Computed values

With r2SCAN+rVV10, we obtain for chalcopyrite silver gallium ditelluride an axial strain ε_a (%) at a volume strain of 1% of 0.31 and a linear strain along c (%) per 1% increase in volume of 0.37.

With r2SCAN + spin-orbit coupling, we obtain for electrons in the conduction band of bismuth orthoborate (BiBO3) in No. 14 a thermopower at 300 K for a doping level of 1e+18 cm⁻³ of -725 μV K⁻¹, a thermopower at 300 K for a doping level of 1e+19 cm⁻³ of -527 μV K⁻¹, a thermopower at 300 K for a doping level of 1e+20 cm⁻³ of -332 μV K⁻¹ and a thermopower at 300 K for a doping level of 1e+21 cm⁻³ of -153 μV K⁻¹.

Calculations on Sr2PrSbO6 in No. 14 with DFT-r2SCAN (remark: without LO-TO splitting) yield an ω_max(Γ) of 712 cm-1.

Calculations on CaBi6O4(PO4)4 in No. 2 with DFT-r2SCAN yield an average second-order on-site IFC of Ca atoms of 96 N/m, an average second-order on-site IFC of Bi atoms of 192 N/m, an average second-order on-site IFC of P atoms of 962 N/m and an average second-order on-site IFC of O atoms of 279 N/m.

Calculations on MnFe2F6 in No. 136 with r2SCAN+U and HSE06 yield a strongest IR peak position of 397 cm-1, a highest infrared intensity among the vibrational modes of 1051 km/mol, a sum of IR intensities of 2205 km/mol and a highest polar longitudinal optical phonon frequency of 526 cm-1.

With DFT-r2SCAN, we obtain for Li2EuSiO4 in No. 152 an average vibrational frequency of the lithium atoms of 438 cm-1, an average vibrational frequency of the europium atoms of 107 cm-1, an average vibrational frequency of the silicon atoms of 579 cm-1 and an average vibrational frequency of the oxygen atoms of 459 cm-1.

With DFT-r2SCAN, we obtain for CuSi2P3 in No. 9 (remark: signs depend on the cell's orientation) a piezoelectric matrix element d11 (strain-charge form) of 0.4 pC/N, a piezoelectric matrix element d12 (strain-charge form) of -0.7 pC/N, a piezoelectric matrix element d13 (strain-charge form) of 0.1 pC/N, a piezoelectric matrix element d15 (strain-charge form) of 1.9 pC/N, a piezoelectric matrix element d24 (strain-charge form) of 1.2 pC/N and a piezoelectric matrix element d26 (strain-charge form) of -1.3 pC/N.

With r2SCAN+U and HSE06, we obtain for Mn2Mo3O8 in P63mc a maximum thickness-shear electromechanical coupling coefficient k² of 0.8 %, a largest effective transverse piezoelectric coefficient of a clamped film of 0.24 C m⁻² and a maximum energy harvesting figure of merit of 0.4 GPa.

Calculations on FeSeS in P21/c with DFT-r2SCAN yield a root-mean-square displacement of Fe along one axis at 0 K of 0.035 Å, a root-mean-square displacement of Se along one axis at 0 K of 0.034 Å and a root-mean-square displacement of S along one axis at 0 K of 0.042 Å.

With PBEsol + spin-orbit coupling, we obtain for TiGeSb in No. 129 a temperature coefficient of resistivity at 300 K of 0.38 % per K, a 77 K resistivity of 2.8 uOhm cm, a 300 K resistivity of a 8 nm line along the most conductive of the three axes of 36 uOhm cm, an electronic mean free path λ at T = 300 K weighted by contribution to the current of 8.4 nm, a Drude relaxation time at 300 K of 14 fs and an electronic thermal conductivity from the Wiedemann–Franz law at 300 K of 33 W m-1 K-1.

Calculations on YBiFe2O6 in No. 146 with r2SCAN+U yield a specific heat at constant volume at 298 K of 0.400 J g⁻¹ K⁻¹.

With DFT-r2SCAN, we obtain for Y3MnGaS7 in No. 173 an average vibrational frequency of the yttrium atoms of 133 cm-1, an average vibrational frequency of the manganese atoms of 149 cm-1, an average vibrational frequency of the gallium atoms of 189 cm-1 and an average vibrational frequency of the sulfur atoms of 240 cm-1.

Calculations on CaAg2S2 in P-3m1 with DFT-r2SCAN yield a vibrational free energy at 50 K of 26 meV/atom, a vibrational free energy at 100 K of 20 meV/atom, a vibrational free energy at 200 K of -4 meV/atom, a vibrational free energy at 298 K of -39 meV/atom, a vibrational free energy at 600 K of -190 meV/atom and a vibrational free energy at 1000 K of -450 meV/atom.

Calculations on hole transport in rubidium pentahydrogen bis(phosphate) (RbH5P2O8) in No. 15 with r2SCAN + spin-orbit coupling (remark: The holes are so heavy that they may hop rather than move in bands, which the calculation assumes) yield a thermopower at 900 K for a doping level of 1e+18 cm⁻³ of 894 μV K⁻¹, a thermopower at 900 K for a doping level of 1e+19 cm⁻³ of 696 μV K⁻¹, a thermopower at 900 K for a doping level of 1e+20 cm⁻³ of 498 μV K⁻¹ and a thermopower at 900 K for a doping level of 1e+21 cm⁻³ of 299 μV K⁻¹.

Calculations on electrons in Bi3SeS3 in P21/m with HSE06 + spin-orbit coupling yield a highest power factor normalised by the relaxation time at 300 K of 0.078 ×10¹⁰ W/(m K² s), a highest power factor normalised by the relaxation time at 600 K of 0.49 ×10¹⁰ W/(m K² s) and a highest power factor normalised by the relaxation time at 900 K of 2.0 ×10¹⁰ W/(m K² s).

With r2SCAN+rVV10 and r2SCAN, we obtain for MgZnTe2 in No. 8 a conduction-band Fröhlich electron–phonon coupling constant of 0.424, an electron polaron stabilization energy of 12 meV, an effective mass of the electron polaron of 0.19 m_e, a valence-band Fröhlich constant of 0.874, a h⁺ polaron binding energy of 26 meV and an average LO phonon energy of 29 meV.